Calculated properties

An ultrathin sheet of tantalum disulfide (TaS₂) (bilayer, one layer rotated by 180°, S at the hollow site) was studied in r2SCAN meta-GGA, where its E_vac − E_F equals 6.08 eV.